HSE06 on r2SCAN geometries run on amorphous 5:1:3 indium-gallium-zinc oxide, Zn atom (bonded to 4 O at 1.97 to 2.04 Å), pristine, quenched model 5 (remark: such values missed their lab check; a learned potential made the glass; the sign means little, as η is near 1) finished: QCC C_Q for Zn-67 = 10.0 MHz
optB88-vdW on rev-vdW-DF2 geometries run on clean monoclinic WO3(001), ordered monolayer of the phosphonic acid C7H9O3P (R-PO(OH)2 → RPO3H* + H*, R = benzyl, H* on a surface anion) (remark: this kind of calculation missed its lab check; at one density or more, protons moved, so the layer isn't quite the equation's product) finished: most favorable packing density by energy per molecule (1.84 or 3.69) = 3.69 molecules/nm²
HSE06 run on β-Ga2O3 (C2/m, no. 12), Ca-H pair (Ca_Ga–H_i), charge state +1, total spin 1/2, Ga site with CN = 6 (avg. Ga–O 2.00 Å), point group ≈ C1 finished: summed spin population Σρ(Ca) = 0.00 electrons, summed spin population Σρ(Ga) = -0.01 electrons, summed spin population Σρ(H) = 0.00 electrons, summed spin population Σρ(O) = 1.02 electrons
PBEsol run on 2D α-In2Se3-like AlInS2Se with the bottom-to-top atomic sequence S-Al-Se-In-S, AbCaB phase, octahedral–octahedral, middle anion central, in-plane lattice held at the polar value, zero at the polar form with the fourfold cation beneath (remark: not checked against measurements) finished: E − E_polar = -21.92 meV per 5-atom cell
HSE06 run on hexagonal La2O3 (P-3m1), Fe on La's site, charge +3, spin 2, about C1 symmetry, nucleus: O with 1 Fe at 1.70 Å and 3 La at 2.65 to 2.94 Å, 1.7 Å from the atom with the most spin (remark: this charge is never the stable one; a lower, rearranged state exists) finished: smallest-magnitude principal value of the ¹⁷O hyperfine tensor = 10.0 MHz, ¹⁷O principal hyperfine coupling constant (middle by magnitude) = -18.5 MHz, largest-magnitude principal value of the ¹⁷O hyperfine tensor = -20.0 MHz, A_iso^core(¹⁷O) = 4.30 MHz
r2SCAN run on MoSi2 (I4/mmm), In on Mo's site finished: QTAIM atomic charge q(In) = 0.48 e, local magnetic moment on In = 0 Bohr magnetons, trace of the relaxation volume tensor = 10.8 Å3, d_min(In-Si) = 2.73 angstrom, d_min(In-Mo) = 3.19 angstrom
r2SCAN+rVV10 run on amorphous InGaZnO4 surface carrying 6.9 × 10¹⁴ OH/cm², band of the O-H stretch of weakly hydrogen-bonded OH bonded to Ga and In (one mode per cell) at the reacting site before the step O-Si(SiCl3)Cl2* + H2O → O-Si(SiCl3)Cl(OH)* + HCl (earlier: Si2Cl6 binds at O-H and loses Cl as HCl; SiCl3 = trichlorosilyl), slab model with a cell area of 1.2 nm² (remark: such values missed their lab check in r2SCAN+rVV10; one small patch, and a learned potential made the glass; rough for a hydrogen-bonded group) finished: anharmonic frequency (Morse estimate) = 3515 cm⁻¹
r2SCAN ΔSCF run on c-Si, Pt-Sn pair (Pt_Si–Sn_Si), charge 0, atom: Si with 3 Si at 2.32 to 2.36 Å and 1 Pt at 2.33 Å, 2.3 Å from the defect (remark: such values missed their lab check; the ground state's spin is unsure; one k-point can split like atoms by about 0.3 eV; the frozen core may make Si's shifts 10 to 20% too large) finished: Si 2p core-level shift relative to the perfect crystal = -0.64 eV, initial-state term of ΔE_B(Si 2p) (defective minus perfect crystal) = -0.57 eV, final-state term of the Si 2p CLS (referenced to the defect-free bulk) = -0.07 eV
r2SCAN+rVV10 run on Y:HfO2 in the antipolar Pbca phase, 6.25 cation% Y, with compensating V_O on 1.56% of O sites, epitaxially strained to the (001) plane of the polar phase at -1% biaxial strain, in its own lowest-energy orientation, single Hf30Y2O63 SQS finished: effective coordination number of Y = 6.9, mean Y bond length = 2.275 angstrom, effective coordination number of Hf = 6.7, mean Hf bond length = 2.120 angstrom, effective coordination number of O = 3.4, mean O bond length = 2.125 angstrom
HSE06-D3(BJ)//r2SCAN+rVV10 run on a-SiO2, surface OH number density = 4.1 per nm², etch step (*O)2Si(OH)2 + HF(g) + HF(g) → (*O)2SiF(OH) + HF(g) + H2O(g) (HF replacing OH, with a second HF as the proton's relay), site with one Si atom initially bonded to four O atoms (1.60, 1.63, 1.64, 1.64 Å), 1.45 nm² surface cell (remark: r2SCAN+rVV10 missed its lab check on barriers; a higher saddle may lie on the way; one patch of a glass that a learned potential made; one site of one small amorphous model; the surface is metastable, as it has a lower form) finished: activation energy E_a, referenced to the adsorbed state = 0.90 eV, transition state energy with respect to the separated reactants = -0.32 eV, energy barrier of the back reaction from the adsorbed products = 0.62 eV, effective barrier including desorption, defined as the largest rise from any state to a later state = 1.11 eV
HSE06 run on HfZrO4 (Pc, no. 7), N-on-O substitution, O site, CN = 2 Hf + 2 Zr, ⟨d⟩ = 2.19 Å, M = 0 μB (q = +7) and 1 μB (q = +6), metastable geometry for q = +6 (remark: it has rearranged away from the named sites; one charge is never the lowest (negative U); an unsure charge correction; a lower structure may be missing) finished: generalized coordinate change ΔQ, charge states +7/+6 = 2.53 amu^½ Å, peak atomic displacement for the +7/+6 charge-state pair = 0.25 angstrom
HSE06 (relaxed in HSE06) run on interstitial H in amorphous In-Zn-O with an In/Zn atomic ratio of 2/1, E_F at the CBM, referenced to ½H2 (remark: a learned potential made the glass; the activation energy is too high, to judge by measurements) finished: sample-to-sample σ of the lowest-site formation energy plus long-range migration barrier, q = +1 = 0.10 eV
HSE06 on r2SCAN geometries run on amorphous In-Ga-Zn oxide (In:Ga:Zn = 1:3:6), O atom (bonded to 1 In and 2 Zn; 2.97 Å from the defect) at an O vacancy holding two H (charge +2; as one H on metal and a hydroxyl; the missing O was bonded to 2 Ga and 1 Zn; nearest metals Ga at 1.8 Å, Ga at 1.9 Å, Zn at 2.6 Å, Zn at 3.2 Å and Ga at 3.4 Å) (remark: such values missed their lab check; a learned potential made the glass) finished: ¹⁷O quadrupolar coupling constant C_Q = 5.42 MHz
rev-vdW-DF2 run on Cu(CH3) adsorbed on Al/Cu-terminated η2-CuAl(001) (axes b < c < a) finished: total net Bader charge summed over the adsorbate atoms = -1.02 e, ΔΦ (after minus before adsorption) at one adsorbate per 1.23 nm² = -0.04 eV, maximum harmonic vibrational wavenumber of the adsorbate = 3008 cm⁻¹
RPBE//rev-vdW-DF2 run on SiCH3* → CH3* + Si*, Al/Cu-terminated θ-CuAl2(101) (remark: not checked against measurements) finished: ΔE_rxn (species adsorbed separately) = 0.20 eV
RPBE on PBEsol geometries run on Ta (Im-3m, no. 229), Hf solute substituting for Ta at the screw dislocation with Burgers vector 1/2⟨111⟩, dislocation with b = 1/2⟨111⟩ lying along ⟨111⟩, defect–image distance 8.5 Å along the line (remark: the same calculation in r2SCAN missed its lab check) finished: defect–dislocation interaction energy, with attraction counted as positive = 0.16 eV